First-principles data

crystal; symmetry; functional; net spin moment [μB per atom]
K22CaCu8O16; C2, no. 5; r²SCAN+U; 0.00